{"compound": "Pt2Sn3", "space_group": "P63/mmc, no. 194", "system": "Ag-on-Sn substitution (10-fold site), 5.56% Ag", "method": "HSE06 hybrid DFT", "near-Fermi-level density of states (DOS, window half-width ≈ 0.4 eV) [states/eV per atom]": 0.273}
{"compound": "ZrTiFe4Zn40", "space_group": "F-43m, no. 216", "method": "r2SCAN-L", "near-Fermi-level density of states (DOS, window half-width ≈ 0.4 eV) [states/eV per atom]": 0.332, "ΔE_mix vs. Fd-3m ZrFe2Zn20 and Fd-3m TiFe2Zn20 [meV/atom]": -0.077}
{"compound": "Pt3In", "space_group": "C2/m, no. 12", "method": "HSE06 hybrid DFT", "near-Fermi-level density of states (DOS, window half-width ≈ 0.4 eV) [states/eV per atom]": 0.444}
{"compound": "WMoSi2", "space_group": "P4mm, no. 99", "system": "Hf-on-Mo substitution, 1 in 8", "method": "GGA-PBEsol", "near-Fermi-level density of states (DOS, window half-width ≈ 0.4 eV) [states/eV per atom]": 0.345}